DFT results

| crystal | system | method | remark | core-level Cu 2p3/2 binding energy (from the Fermi level, calibrated to one measured line) [eV] | core-level Cu 2p3/2 binding-energy shift (relative to the substrate's own line) [eV] |
|---|---|---|---|---|---|
| bare Cu(111) surface | surface Cu atom (bonded to 9 Cu, and to Al of the adsorbate; level with the adsorbate-free surface's top heavy atom; one of 2 alike) beside the adsorbed product of the step AlHMe2 → AlMe2* + H*, adsorbed at an areal density of 1.14/nm² | PBEsol ΔSCF on r2SCAN+rVV10 geometries | its lab check passed, but had no case like this; the product may have lower forms | 932.69 | -0.12 |